DFT results

ScSiSe₃ [R3̄] by r²SCAN + SOC (remark: The undoped crystal's own electrons and holes change the coefficient by 10 μV/K or more up to 10¹⁸ per cm³ at 900 K, and the second set's often at heavier doping and lower temperature too. Those values hang on the gap, and on giving electrons and holes the same relaxation time. r2SCAN usually makes a gap too narrow. HSE06 gives these bands a gap of 2.02 eV) => S_undoped(900 K) -440 uV/K
Y₃LaO₆ [C2] by r2SCAN (remark: signs depend on the cell's orientation) => electro-optic tensor element r22 -0.35 pm/V, electro-optic tensor element r61 0.34 pm/V, electro-optic tensor element r32 -0.27 pm/V, electro-optic tensor element r43 -0.20 pm/V, electro-optic tensor element r41 0.08 pm/V, electro-optic tensor element r52 0.04 pm/V
WC-type tungsten mononitride, W 4f core level, reference: tungsten, in space group 229 by r2SCAN => binding energy with respect to E_F 32.64 eV, core-level shift 1.24 eV, initial-state core-level shift 1.63 eV, relaxation contribution to the binding energy shift -0.39 eV
TeO3 [Pnna] by r2SCAN => wavenumber of the highest-lying longitudinal polar phonon 844 cm⁻¹
ZnTa2O6 [Pbcn], electrons by r²SCAN + SOC => thermopower S with 1e+18 carriers/cm³ at 300 K -616 uV/K, thermopower S with 1e+19 carriers/cm³ at 300 K -418 uV/K, thermopower S with 1e+20 carriers/cm³ at 300 K -224 uV/K, thermopower S with 1e+21 carriers/cm³ at 300 K -65 uV/K
Sn₃PtBa [I4mm] by PBEsol + SOC => phonon energy ħω below which 50% of the resistivity ρ(77 K) arises 9.5 meV
SrBi2O4 [C2/m], electrons by HSE06 + SOC => thermopower S with 1e+18 carriers/cm³ at 600 K -602 uV/K, thermopower S with 1e+19 carriers/cm³ at 600 K -404 uV/K, thermopower S with 1e+20 carriers/cm³ at 600 K -208 uV/K, thermopower S with 1e+21 carriers/cm³ at 600 K -53 uV/K
MgZn7O8 [P3m1] by r2SCAN => maximum Pockels coefficient r_max 3.71 pm/V, largest product of the cubed refractive index and the Pockels coefficient 30.7 pm/V, maximum n³r/ε with ε along the applied field 3.38 pm/V